Calculated properties

Sr3P2 [P-3m1], (10-10)-oriented surface, 4.4 Å film
functional: WC
workfunction: 2.7 eV

PdIrGe2 [Pmn21], (100)-oriented surface, 10.9 Å film
functional: r2SCAN
workfunction: 4.7 eV

Zn2Ga2Al3 [C2/m], (100) surface, 5.7 Å film
functional: HSE06
workfunction: 4.4 eV

Pd2ScMg2 [P-3m1], (11-20)-oriented surface, 9.0 Å film
functional: r2SCAN
workfunction: 3.7 eV

Y5Cu4Ga [P4/mmm], (110) surface, 7.3 Å film
functional: PBEsol
workfunction: 3.4 eV

ZnAg2Sc [Cmcm], (001)-oriented surface, 9.2 Å film
functional: PBEsol
workfunction: 4.3 eV

LaBaTe2 [R-3m], (11-20)-oriented surface, 11.6 Å film
functional: rMS-RPBEl
workfunction: 2.1 eV

InCu2Sc2 [P4/mbm], (100)-oriented surface, 14.3 Å film
functional: HSE06
workfunction: 3.4 eV

Au2YMg [P4/mmm], (110)-oriented surface, 9.6 Å film
functional: HSE06
workfunction: 3.5 eV

Ni4YbAs2 [P42/mnm], (001)-oriented surface, 7.4 Å film
functional: HSE06
workfunction: 4.4 eV

PdBaAs [P-6m2], (11-20)-oriented surface, 6.5 Å film
functional: HISS
workfunction: 2.9 eV

Ti3MoC4 [R-3m], (11-20) surface, 6.1 Å film
functional: HSE06
workfunction: 3.7 eV

AgPdCaSi2 [I-4m2], (100)-oriented surface, 4.2 Å film
functional: rMS-RPBEl
workfunction: 3.4 eV

Sn4Pd3 [R-3m], (10-11)-oriented surface, 11.0 Å film
functional: PBEsol
workfunction: 4.4 eV

Pd4PtMg [Cmmm], (100)-oriented surface, 5.9 Å film
functional: r2SCAN+SOC
workfunction: 4.8 eV

NiSbTe [P213], (110)-oriented surface, 8.9 Å film
functional: r2SCAN
workfunction: 4.6 eV

Y5S6 [C2/m], (010)-oriented surface, 17.3 Å film
functional: MS1
workfunction: 2.7 eV

CoPS [Pmn21], (010)-oriented surface, 4.4 Å film
functional: mBEEF
workfunction: 5.4 eV

Fe2MnF8 [I-42m], (101)-oriented surface, 8.7 Å film
functional: BEEF-vdW
remark: not the ground state
workfunction: 7.6 eV

bcc Au, (311)-oriented surface, 6.4 Å film
functional: r2SCAN+SOC
workfunction: 5.2 eV
measured: Au (Fm-3m): work function = 4.9 eV (value at 0 K)

Cu9Ag [P4/mmm], (110)-oriented surface, 3.7 Å film
functional: r2SCAN+D3(BJ)-ATM
workfunction: 4.6 eV

SiP2, S substituting for P (site 2 of 4) in a sheet, 1 in 32
functional: HSE06
remark: doubtful
workfunction: 4.3 eV

Zn3HfMg2, (101) slab, about 12 Å thick ({310} on the underlying cubic axes), with In for the outermost Mg
functional: HSE06
workfunction: 4.3 eV

BiIn5Ag2Ni2 [P3m1], (11-20)-oriented surface, 6.8 Å film
functional: PBEsol
workfunction: 4.2 eV

GaMn2Cr [P4/mmm], (110)-oriented surface, 8.0 Å film
functional: vdW-DF2
remark: doubtful
workfunction: 4.6 eV

ordered InTe0.5S0.5, substitutional F impurity at the S site (F_S) in a sheet, 1 in 9
functional: r2SCAN+rVV10
remark: doubtful
workfunction: 4.6 eV

BiSeBr, substitutional Sb impurity at the Se site (Sb_Se) in a sheet, 1 in 12
functional: PBEsol
remark: doubtful
workfunction: 5.8 eV

tetragonal YC2 [I4/mmm], (001)-oriented surface, 9.2 Å film
functional: HSE06
workfunction: 4.1 eV

RhMg2, (110) slab, about 11 Å thick, with In for the outermost Mg
functional: r2SCAN
workfunction: 4.5 eV

La3GeS2 [Immm], (100)-oriented surface, 8.5 Å film
functional: r2SCAN
workfunction: 2.7 eV

Y3GeTe2 [Immm], (100)-oriented surface, 6.3 Å film
functional: PBEsol
workfunction: 3.4 eV

InPd2Zr, (110) slab, about 7 Å thick, with Ga for the outermost In
functional: HSE06
workfunction: 4.2 eV